DFT results

monoclinic HfO2, Ag_i, charge state +2, total spin 1/2, approximate point group Ci (-1) by PBEsol on HSE06 geometries → net unpaired spin on all silver atoms combined 0.36 electrons, net unpaired spin on all hafnium atoms combined -0.01 electrons, net unpaired spin on all oxygen atoms combined 0.65 electrons
diamond cubic Si, Ag_Si–H_i pair, 0 charge state, spin-1, near-C_3v symmetry by HSE06 hybrid DFT (remark: not fully relaxed) → net unpaired spin on all silver atoms combined 0.26 electrons, net unpaired spin on all hydrogen atoms combined 0.04 electrons, net unpaired spin on all silicon atoms combined 1.70 electrons
quartz (O2Si) (P3_221, #154), Ag_Si, net charge +1, spin quantum number 1, approx. C1 local symmetry by DD-PBE0 on HSE06 geometries (remark: a lower, rearranged state exists; may be spin-contaminated) → net unpaired spin on all silver atoms combined 0.04 electrons, net unpaired spin on all oxygen atoms combined 1.97 electrons, net unpaired spin on all silicon atoms combined -0.01 electrons
α-Al2O3 (R-3c, #167), Ag_Al, -1 charge state, S = 1/2, symmetry close to C1 by DD-PBE0 on HSE06 geometries → net unpaired spin on all silver atoms combined 0.57 electrons, net unpaired spin on all aluminum atoms combined -0.01 electrons, net unpaired spin on all oxygen atoms combined 0.44 electrons
wurtzite OZn, Ag_Zn–Na_Zn pair, q = 0, S = 1, approx. Cs point group by DD-PBE0 on HSE06 geometries → net unpaired spin on all silver atoms combined 0.60 electrons, net unpaired spin on all sodium atoms combined 0.00 electrons, net unpaired spin on all oxygen atoms combined 1.35 electrons, net unpaired spin on all zinc atoms combined 0.05 electrons